Computed values

Q: What does HSE06 give for ZnCa$_{3}$N$_{2}$O in No. 123?
A: The volume per atom is 15.4 Å^3/atom.